Calculations on a neutral Se-on-W antisite (site 2 of 3) in NbW3SSe7 (Pm) (24-atom cell) with r²SCAN+rVV10 yield a mean outward shift of the defect site's first shell of neighbours of 0.103 Å and a largest shift of a host atom of 0.180 Å.

With hybrid DFT (HSE06), we obtain for a neutral Se vacancy defect (next to 4 Zn) in CdZn<sub>3</sub>S<sub>2</sub>Se<sub>2</sub> (Pm, #6) (32-atom cell) a mean outward shift of the defect site's first shell of neighbours of -0.195 Å and a largest shift of a host atom of 0.656 Å.

Calculations on a neutral Co-on-Ni antisite defect in NiCo<sub>2</sub>Te<sub>4</sub> (I4<sub>1</sub>/amd, #141) (28-atom cell) with DFT (r2SCAN) yield a mean outward shift of the defect site's first shell of neighbours of -0.034 Å and a largest shift of a host atom of 0.034 Å.

With DFT (r2SCAN), we obtain for a neutral Ir-on-Zr antisite in ZrTaIr2 (P4/mmm) (32-atom cell) a mean outward shift of the defect site's first shell of neighbours of -0.109 Å and a largest shift of a host atom of 0.240 Å.

With rev-vdW-DF2, we obtain for a neutral Pt vacancy defect in SnPtS<sub>4</sub> (P3m1, #156) (24-atom cell) a mean outward shift of the defect site's first shell of neighbours of -0.133 Å and a largest shift of a host atom of 0.840 Å.

Calculations on a neutral Mn-on-Mg antisite (next to 10 Mg and 2 Mn) in Mg14MnBi (P-6m2) (32-atom cell) with DFT (r2SCAN) yield a mean outward shift of the defect site's first shell of neighbours of -0.039 Å and a largest shift of a host atom of 0.085 Å.

Calculations on a neutral Ga vacancy defect in ZnGaBi (F-43m, #216) (24-atom cell) with DFT (r2SCAN) yield a mean outward shift of the defect site's first shell of neighbours of 0.033 Å and a largest shift of a host atom of 0.085 Å.

Calculations on a neutral S vacancy defect (site 8 of 8) in VMo<sub>2</sub>NbS<sub>8</sub> (Cm, #8) (24-atom cell) with rVV10 yield a mean outward shift of the defect site's first shell of neighbours of 0.135 Å and a largest shift of a host atom of 0.481 Å.

With DFT (r2SCAN), we obtain for a neutral Sn vacancy defect (6-fold site) in Co<sub>3</sub>Sn<sub>4</sub> (R-3m, #166) (28-atom cell) a mean outward shift of the defect site's first shell of neighbours of -0.022 Å and a largest shift of a host atom of 0.083 Å.

Calculations on a neutral Sb-on-S antisite (site 3 of 3) in SbS (P-3m1) (36-atom cell) with r²SCAN+D3(BJ) yield a mean outward shift of the defect site's first shell of neighbours of 0.064 Å and a largest shift of a host atom of 0.237 Å.

Calculations on a neutral O vacancy defect (next to 2 Sb) in pyrochlore Ca<sub>2</sub>Sb<sub>2</sub>O<sub>7</sub> (44-atom cell) with DFT (r2SCAN) yield a mean outward shift of the defect site's first shell of neighbours of -0.143 Å and a largest shift of a host atom of 0.174 Å.

Calculations on a neutral Hf-on-Pd antisite defect (site 2 of 3) in HfPd<sub>5</sub>In<sub>4</sub> (P4/mmm, #123) (40-atom cell) with DFT (r2SCAN) yield a mean outward shift of the defect site's first shell of neighbours of 0.045 Å and a largest shift of a host atom of 0.164 Å.

With DFT (r2SCAN), we obtain for a neutral S vacancy defect in marcasite FeS<sub>2</sub> (Pnnm, #58) (24-atom cell) a mean outward shift of the defect site's first shell of neighbours of -0.010 Å and a largest shift of a host atom of 0.236 Å.

With DFT (r2SCAN), we obtain for a neutral P vacancy defect (3-fold site) in CaAsP<sub>2</sub> (P-1, #2) (32-atom cell) a mean outward shift of the defect site's first shell of neighbours of -0.195 Å and a largest shift of a host atom of 0.835 Å.

Calculations on a neutral Ga-on-In antisite defect (next to 2 As and 2 Sb) in In<sub>2</sub>Ga<sub>3</sub>AsSb<sub>4</sub> (Imm2, #44) (30-atom cell) with DFT (r2SCAN) yield a mean outward shift of the defect site's first shell of neighbours of -0.136 Å and a largest shift of a host atom of 0.139 Å.

With DFT-PBEsol, we obtain for a neutral Tl vacancy defect in CaTl<sub>2</sub>Br<sub>4</sub> (P-1, #2) (35-atom cell) a mean outward shift of the defect site's first shell of neighbours of 0.024 Å and a largest shift of a host atom of 0.438 Å.